First-principles data

r²SCAN on HSE06 geometries gives a defect pair of a substitutional Cl impurity at the O site and a substitutional N impurity at the O site in monoclinic ZrO2 (space group P21/c, #14) (S = 1/2 center of charge +3 and roughly C1 symmetry, on one O site coordinated by 3 Zr at 2.09 Å on average and another by 3 Zr at 2.09 Å on average) an integrated spin density summed over all Cl sites of 0.01 electrons, an integrated spin density summed over all N sites of 0.75 electrons, an integrated spin density summed over all O sites of 0.24 electrons and an integrated spin density summed over all Zr sites of 0.01 electrons.